First-principles data

Crystal  Space group  System  Theory  Remark  Result
amorphous SiO₂ with a surface OH density of 4.1 nm⁻²  -  Si atom (in Cl5Si2; bonded to 3 Cl and Si) of the adsorbed product of the step O-H* + Si2Cl6 → O-Si(SiCl3)Cl2* + HCl (SiCl3 = trichlorosilyl), coverage 0.69 per nm²  PBEsol ΔSCF on r2SCAN+rVV10 geometries  its lab check passed, but had no case like this; one small patch, and a learned potential made the glass; the surface is metastable, as it has a lower form; the product may have lower forms  Si 2p3/2 BE (vs. E_vac of the adsorbate-free surface, one-point calibration to experiment) 108.49 eV; Si 2p3/2 relative binding energy (substrate line set to zero) -0.10 eV
amorphous Si3N4 with 4.3 NH2 and 4.3 NH per nm²  -  reaction B2H6 → B2H6* (in which its B-H bond parts), 1.16 nm² cell, gas at 10 Pa  transition-state theory on rev-vdW-DF2//r2SCAN+rVV10  this method missed its lab check on sticking probabilities; its edge-sharing tetrahedra may be unusually reactive; one patch of a glass that a learned potential made; other bonds change too; the slab has a lower form  log10(k_rev/s⁻¹) at 250 °C 7.0
gaseous Al(nPr)Cl2  -  name: dichloro(propyl)aluminium  r2SCAN-D4//ωB97X-D3(BJ)  not checked against measurements  adiabatic electron affinity 0.98 eV; anion vertical detachment energy 2.02 eV
clean Cu(111) surface  -  reaction [C4H9S]* + Hf(NMe2)4 → NMe2* + [C4H9S]Hf(NMe2)3 (Hf(NMe2)4 = tetrakis(dimethylamido)hafnium) at a full inhibitor layer of butanethiol (bound by BuSH → C4H9S* + ½ H2; 6.1 per nm²), less one molecule per cell,, 1.48 nm² cell  optB88-vdW//r2SCAN+rVV10  not checked against measurements; a surface atom is drawn up, over an unknown barrier; an inhibitor lifts off the surface, over an unknown barrier; from a constrained structure, not a true saddle  energy of the transition state with respect to the separated reactants 2.00 eV; transition-state energy relative to the adsorbed state 2.94 eV
decomposition of surface-bound NH₂NH to surface-bound NHNH and hydrogen adatom on Rh(211)  -  -  harmonic transition-state theory on r2SCAN+rVV10//rev-vdW-DF2  the same calculation in rev-vdW-DF2 missed its lab check on barriers; the slab's lower magnetic state isn't used  log₁₀ of the forward rate constant k_f (s⁻¹) at 200 °C 5.2; log₁₀ of the forward rate constant k_f (s⁻¹) at 300 °C 6.7; log₁₀ of the forward rate constant k_f (s⁻¹) at 400 °C 7.7; common logarithm of the rate constant of the back reaction in s⁻¹ per site, at 300 °C and unit coverages 1.8
clean Ru(0001) surface  -  band of the C-H stretch of CH bonded to two C and Ru (the higher in wavenumber of 2 such; 3 modes per cell) at the reacting site after the step aniline → NHPh* + H* (aniline dissociates at a bond to H), 1.0 nm² cell  r2SCAN+rVV10  not checked against measurements; the product may have lower forms  IR intensity per cell with the field normal to the surface 1.0 km/mol
gas-phase reaction Ga(hfac)3 + H2O → Ga(OH)(hfac)2 + Hhfac  -  hfac: hexafluoroacetylacetonato  transition-state theory on ωB97M(2)//PBE0-D3(BJ)  not checked against measurements; the saddle lies below the separated products; the barrier from the reactants' complex may be much higher  lg(k′/s⁻¹) at 200 °C and 100 Pa coreactant partial pressure, pseudo-first-order -6.4; lg(k′/s⁻¹) at 300 °C and 100 Pa coreactant partial pressure, pseudo-first-order -4.9; lg(k′/s⁻¹) at 400 °C and 100 Pa coreactant partial pressure, pseudo-first-order -3.9
a Si dangling bond (backed by two N and one O) near the interface of Si2N2O on Si(001)  -  3.4 Å into the amorphous Si2N2O from interface 2, total charge 0, reaction: Si• + H2O → Si-OH + H  r2SCAN  one path at one site in one model; the bonds that change differ from those named; the released atom ends up bonded, not free; not checked against measurements  energy at the top of the minimum-energy path relative to the unreacted neutral dangling bond and isolated H₂O 1.23 eV; ΔE_FS vs. DB⁰ + H₂O(g) -0.58 eV
Cl substituting for Ni at the (011) twin boundary in MnP-type NiSi  -  1.51 solute atoms per nm²  r2SCAN  not checked against measurements  energy of segregation from the same kind of site in bulk NiSi to the most stable site (negative if bound) -0.72 eV
hydroxylated monoclinic ZrO₂(1̄11) slab carrying 4.5 bridging OH groups per square nanometer  -  band of the symmetric Si-C stretch of CH3 bonded to Si (one mode per cell) at the reacting site after the step O-H* + SiMe3(NMe2) → O-SiMe3* + HNMe2, 1.3 nm² cell  PBEsol  not checked against measurements; the product may have lower forms  IR intensity per cell with the field normal to the surface 0.5 km/mol
zinc(II) oxide  -  Cu_Zn center, charge +1, spin 1, about C1 symmetry, nucleus: Zn with 4 O at 1.95 to 2.04 Å, 3.21 Å from the atom with the most spin  HSE06  the isotropic part lacks core polarization  ⁶⁷Zn Fermi contact parameter a -3.44 MHz; ⁶⁷Zn dipolar hyperfine coupling T (A∥ = a_iso + 2T) 0.53 MHz
wurtzite AlN  P63mc  interstitial P, charge -1, no free-carrier scattering, 1e20 defects/cm³, averaged over directions  PBEsol (partly with r2SCAN force constants) + T-matrix and Boltzmann transport  the same calculation in r2SCAN missed its lab check on dopants that give free carriers; the defect's scattering is probably a little low  κ_ph at 300 K for a 20 nm phonon-boundary scattering length 23.6 W/(m·K); κ_ph at 300 K for a 100 nm phonon-boundary scattering length 41.5 W/(m·K); κ_ph at 300 K for a 1000 nm phonon-boundary scattering length 56.7 W/(m·K)
gas-phase reaction GaEt3(NH2Me) → GaEt3 + MeNH2  -  -  CCSD(T)//PBE0-D3(BJ)  -  bond strength as the dissociation enthalpy at T = 298 K 84.4 kJ mol⁻¹
O_i in a-In-Ga-Zn-O (In:Ga:Zn = 10:1:1)  -  at a site where it rests at charge 0 as a peroxide ion, with O bonded to Ga at 1.86 Å, In at 2.40 Å, and O bonded to Zn at 2.19 Å, In at 2.20 Å, In at 2.22 Å, Fermi level at the conduction band minimum, against ½O2  HSE06  a learned potential made the glass; not checked against measurements, and a related check on crystals missed; a single hole may be bound too weakly; one site in one model  energy of formation for charge state -1 -0.07 eV
NiF2(110)  -  top Ni atom (originally bonded to 5 F) carrying 2 CH3 (the surface has 2 F fewer), 1.20 nm² cell  r2SCAN+rVV10  includes a rearrangement of the surface  Bader charge q of the nickel atom 0.77 e; total Bader charge of the ligands -0.21 e; distance the Ni atom is displaced outwards 0.11 Å; shortest bond length between the Ni atom and the surface 1.97 Å; number of remaining Ni–surface bonds 2
aluminum  -  In_Al-V_Al complex, in the lowest form on its migration path  RPBE  the same calculation in PBEsol missed its lab check  trace of the relaxation volume tensor 5.5 Å³